First-principles data

With MACE-MPA-0 (machine-learned potential), we obtain for CuAl3N2S2 (space group P-4m2) a lowest optical-branch frequency at the BZ center (negative for an imaginary mode) of 74.80 cm-1.